Calculated properties

HSE06 hybrid DFT run on BaSn(PO4)2 [C2/m], Cl on O's site, site 4i at 0.31 0 0.88 finished: (−/+) defect level above the top of the valence band = 4.33 eV, (−/+) defect level below the bottom of the conduction band = 1.61 eV
r2SCAN+rVV10 run on NaPrTe₂ [Fd-3m, No. 227], self-localized electron (remark: no self-trapped carrier was found) finished: EST = 0.00 eV
r2SCAN meta-GGA run on ZnP2N4 [R-3], (02-21) surface, ending in P over N, P and ZnN3 finished: calculated band gap at the surface = 0.00 eV
r2SCAN+rVV10 run on Ba₂Se₅Te [Cm, No. 8], (110) slab, top layer Se, then BaSe₂, from the bulk band edges finished: electron affinity = 4.25 eV
r2SCAN with HSE06 band edges run on AgMgO₄V [Pnma, No. 62], Va_{Ag} (remark: further charges may be stable) finished: 0–0 transition energy for electron capture starting from charge state 0 = 3.17 eV, reorganisation energy λ for electron capture by a centre of charge 0 = 0.86 eV, avg. phonon energy (e⁻ capture at q = 0) = 59 meV, Huang–Rhys factor S (lower bound, electron capture, q = 0) = 14.5, classical ΔEb for nonradiative electron capture at charge 0 = 1.57 eV, Eem (radiative e⁻ capture, initial charge 0) = 2.32 eV
r2SCAN meta-GGA run on FeLaSi₂ [Cmcm, No. 63], (150) slab, top layer Fe, then Si finished: on-site magnetic moment μ of the outermost Fe atoms = 2.53 μB
r2SCAN+rVV10 run on CaO₃Sn₂ [Pnma, No. 62] finished: cell volume per atom = 17.9 Å3/atom
r2SCAN meta-GGA run on O₁₂Ta₂Y₅ [C2/m, No. 12], (11-2) slab, top layer O, then TaO₄, O and 2 Y finished: outward displacement of the outermost O atoms relative to the slab centre = -0.09 Å
HSE06 hybrid DFT run on AlIn₃P₄ [P-43m, No. 215], (110) slab, top layer P, then 2 In, from the bulk band edges finished: ionisation energy = 5.73 eV
r2SCAN with HSE06 band edges run on wurtzite boron nitride, C_{N}, growth conditions most conducive to defect formation finished: defect formation energy E^f for a mid-gap Fermi level = 0.25 eV
HSE06 hybrid DFT run on gallium mononitride, (Beᵢ + P_{N}) complex finished: association energy (isolated defects minus complex) for Fermi energy at the valence band edge = -0.09 eV, association energy (isolated defects minus complex) for Fermi energy at mid-gap = 0.07 eV
r2SCAN with HSE06 band edges run on lead tetraborate [Pmn2₁, No. 31], Oᵢ, growth conditions most conducive to defect formation finished: defect formation energy E^f for a mid-gap Fermi level = 4.20 eV
r2SCAN+rVV10 with HSE06 band edges run on AcBi₃S₆ [P2₁/m, No. 11], Va_{S}, atomic position 2e: 0.1, 0.25, 0.93 (remark: further charges may be stable) finished: spectral width of the emission at T = 300 K (e⁻ capture, initial q = +1) = 0.38 eV
r2SCAN with HSE06 band edges run on CuGaOS [P2₁/c, No. 14], Hᵢ, growth conditions most conducive to defect formation finished: defect formation energy E^f for a mid-gap Fermi level = 1.91 eV
HSE06 hybrid DFT run on Ba2CaMgAl2F14 [C2/c], (310) surface, ending in half a plane of F over 3 F, half a plane of F and 2 F, from the bulk band edges finished: ionisation energy = 10.43 eV
r2SCAN+rVV10 with HSE06 band edges run on Ag₃NbS₄ [P-43m, No. 215], N_{S}, growth conditions most conducive to defect formation (remark: further charges may be stable) finished: defect formation energy E^f for a mid-gap Fermi level = 3.07 eV
r2SCAN+rVV10 run on Cd2SnSiAs4 [I-4], (110) surface, ending in CdSiAs2 over As, from the bulk band edges finished: electron affinity = 4.68 eV
r2SCAN+rVV10 run on Ba2RhPt [R3m] finished: layer exfoliation energy = 32.9 meV/Å^2, E_exf per atom = 142 meV/atom, density of states D(EF) of the free-standing layer = 0.51 per eV per atom, monolayer work function = 2.73 eV, M_tot (monolayer) = 0.50 μB per formula unit
r2SCAN+rVV10 run on In4Se3S2 [C2/m], (101) surface, ending in In4Se3S2 over In4Se3S2 finished: mean tensile surface stress (τ11 + τ22)/2 = 0.9 N/m
r2SCAN meta-GGA run on Te₄Ti₅ [I4/m, No. 87], (310) slab, top layer Te, then Ti, Te and Ti finished: on-site magnetic moment μ of the outermost Ti atoms = 1.31 μB
r2SCAN meta-GGA run on Pd₆Pr₃Sb₅ [Pmmn, No. 59] finished: closest Pd–Sb contact distance = 2.63 Å, NN Pd–Pd separation = 2.77 Å, closest Pr–Sb contact distance = 3.32 Å
HSE06 hybrid DFT run on elemental silicon, (In_{Si} + C_{Si}) complex finished: association energy (isolated defects minus complex) for (C_{Si}-In_{Si})⁰ from C_{Si}⁰ + In_{Si}⁰ = 0.66 eV, association energy (isolated defects minus complex) for (C_{Si}-In_{Si})⁻ from C_{Si}⁰ + In_{Si}⁻ = 0.69 eV
r2SCAN with HSE06 band edges run on BiInO3 [Pna21], F on O's site, site 4a at 0.17 0.16 0.23 finished: number of unpaired electrons in the +1 charge state = 0.00, number of unpaired electrons in the 0 charge state = 1, number of unpaired electrons in the -1 charge state = 0.00
HSE06 hybrid DFT run on Cu4Ga3AlSe8 [P1], (001) surface, ending in Se over Ga, Se, Ga, Se, Cu, Se, Cu, Se and Ga, from the bulk band edges finished: ionisation energy = 5.69 eV